First-principles data

Ag3NaCl3Br (space group P4/mmm) was studied in GGA-PBEsol, where its one-third of the trace of the high-frequency dielectric tensor equals 4.947 and its mean long-wavelength refractive index equals 2.224. Within GGA-PBEsol, Zn4Cd2TeSSe4 (space group P1) (remark: doubtful) is found to have a one-third of the trace of the high-frequency dielectric tensor of 7.779 and a mean long-wavelength refractive index of 2.789. Within GGA-PBEsol, InCu2BTe3Se (space group P1) (remark: doubtful) is found to have a one-third of the trace of the high-frequency dielectric tensor of 13.15 and a mean long-wavelength refractive index of 3.626. Within GGA-PBEsol, SrMg2H6 (space group P-31m) is found to have a one-third of the trace of the high-frequency dielectric tensor of 3.811, a mean long-wavelength refractive index of 1.952 and a double refraction (n_e − n_o) of -0.055. Lu4S4TeSe (space group C2/m) was studied in GGA-PBEsol, where its one-third of the trace of the high-frequency dielectric tensor equals 7.379 and its mean long-wavelength refractive index equals 2.716. GaKGeSe4 (space group I-4) was studied in r²SCAN, where its one-third of the trace of the high-frequency dielectric tensor equals 5.281, its mean long-wavelength refractive index equals 2.298 and its double refraction (n_e − n_o) equals -0.065. Within GGA-PBEsol, LaBiO2Te (space group I4mm) (remark: doubtful) is found to have a one-third of the trace of the high-frequency dielectric tensor of 10.82, a κ_l,avg (300 K) of 3.420 W/(m K), a lattice thermal conductivity perpendicular to the c axis at 300 K of 4.357 W/(m K), a lattice thermal conductivity in the c direction at 300 K of 1.546 W/(m K), a Tr(κ_L)/3 at 300 K with zero isotopic mass variance of 3.450 W/(m K) and a mean long-wavelength refractive index of 3.289. HfZnS2O (space group Cc) was studied in r²SCAN+D3(BJ)-ATM, where its one-third of the trace of the high-frequency dielectric tensor equals 7.033 and its mean long-wavelength refractive index equals 2.652. Within r²SCAN+D3(BJ), SrCd2As2O8 (space group R-3) is found to have a one-third of the trace of the high-frequency dielectric tensor of 3.684, a mean long-wavelength refractive index of 1.919 and a double refraction (n_e − n_o) of 0.002. Cs6Br5Cl (space group P-62m) was studied in GGA-PBEsol, where its one-third of the trace of the high-frequency dielectric tensor equals 2.649, its mean long-wavelength refractive index equals 1.628 and its double refraction (n_e − n_o) equals 0.028. Cd5ZnS4Se2 (space group Cm) was studied in GGA-PBEsol (remark: doubtful), where its one-third of the trace of the high-frequency dielectric tensor equals 6.732 and its mean long-wavelength refractive index equals 2.595. PbSnK4Se2Te2 (space group Pm) was studied in r²SCAN, where its one-third of the trace of the high-frequency dielectric tensor equals 5.293 and its mean long-wavelength refractive index equals 2.301. SbTaO4 (space group Pnc2) was studied in GGA-PBEsol, where its one-third of the trace of the high-frequency dielectric tensor equals 6.410 and its mean long-wavelength refractive index equals 2.532. In the lab, SbTaO4 (stibiotantalite, Pna21) shows a refractive index of 2.374 (at 589 nm, least principal value). the calcium lanthanum niobium oxide Ca2LaNbO6 (space group R3) (+1% biaxial strain in the (0001) plane) was studied in GAM, where its one-third of the trace of the high-frequency dielectric tensor equals 4.455, its mean long-wavelength refractive index equals 2.111 and its double refraction (n_e − n_o) equals -0.065. Within GGA-PBEsol, the calcium aluminum tantalum oxide Ca2AlTaO6 (space group R-3) is found to have a one-third of the trace of the high-frequency dielectric tensor of 4.366, a mean long-wavelength refractive index of 2.089 and a double refraction (n_e − n_o) of -0.035. Within GGA-PBEsol, MgBeZn4Se2Te4 (space group Cm) is found to have a one-third of the trace of the high-frequency dielectric tensor of 7.783 and a mean long-wavelength refractive index of 2.790. Within GGA-PBEsol, Sc2Bi3Sb3S12 (space group R3) is found to have a one-third of the trace of the high-frequency dielectric tensor of 11.25 and a mean long-wavelength refractive index of 3.354. Within r²SCAN, Mg6SSe5 (space group C2/m) is found to have a one-third of the trace of the high-frequency dielectric tensor of 5.614 and a mean long-wavelength refractive index of 2.369. InK4I4Br (space group Cm) was studied in r²SCAN, where its one-third of the trace of the high-frequency dielectric tensor equals 3.264 and its mean long-wavelength refractive index equals 1.806. Within SG4, CdBeSeTe (space group Pmm2) (remark: doubtful) is found to have a one-third of the trace of the high-frequency dielectric tensor of 7.933 and a mean long-wavelength refractive index of 2.817. Within GGA-PBEsol, LiLa2C3O9F (space group P-6m2) is found to have a one-third of the trace of the high-frequency dielectric tensor of 3.254, a mean long-wavelength refractive index of 1.804 and a double refraction (n_e − n_o) of -0.188. PbCd4Te2Se3 (space group Cm) was studied in GGA-PBEsol, where its one-third of the trace of the high-frequency dielectric tensor equals 8.540 and its mean long-wavelength refractive index equals 2.922. ThCa2TeS3 (space group Amm2) was studied in r²SCAN+D3(BJ)-ATM, where its one-third of the trace of the high-frequency dielectric tensor equals 5.446 and its mean long-wavelength refractive index equals 2.334. the magnesium tantalum niobium nitride Mg4TaNbN6 (space group C2) was studied in AM05 (remark: doubtful), where its one-third of the trace of the high-frequency dielectric tensor equals 9.019 and its mean long-wavelength refractive index equals 3.003. Cs3H2F (space group Fmmm) was studied in GGA-PBEsol, where its one-third of the trace of the high-frequency dielectric tensor equals 3.027 and its mean long-wavelength refractive index equals 1.740. Within GGA-PBEsol, AlZnAsS (space group R3m) (remark: doubtful) is found to have a one-third of the trace of the high-frequency dielectric tensor of 7.744 and a mean long-wavelength refractive index of 2.783. Within GGA-PBEsol, AgYCaSrSe4 (space group P2/m) (+0.8% biaxial strain in the (001) plane) (remark: doubtful) is found to have a one-third of the trace of the high-frequency dielectric tensor of 7.272 and a mean long-wavelength refractive index of 2.697. Within GGA-PBEsol, HfK2F4BrCl (space group Cm) is found to have a one-third of the trace of the high-frequency dielectric tensor of 2.482 and a mean long-wavelength refractive index of 1.575. NaH (space group P63/mmc) was studied in r²SCAN+D4, where its one-third of the trace of the high-frequency dielectric tensor equals 2.887, its mean long-wavelength refractive index equals 1.699 and its double refraction (n_e − n_o) equals -0.021. Measurements on NaH (B1, Fm-3m) find a refractive index of 1.47 (at 589 nm). Within r²SCAN+D3(BJ), Rb2PN5 (space group Fmmm) is found to have a one-third of the trace of the high-frequency dielectric tensor of 2.708 and a mean long-wavelength refractive index of 1.646. the indium gold oxide In3AuO6 (space group P-1) was studied in GGA-PBEsol, where its one-third of the trace of the high-frequency dielectric tensor equals 6.155 and its mean long-wavelength refractive index equals 2.481. Within r²SCAN, Rb2TeBr3Cl3 (space group Cm) is found to have a one-third of the trace of the high-frequency dielectric tensor of 3.433 and a mean long-wavelength refractive index of 1.853.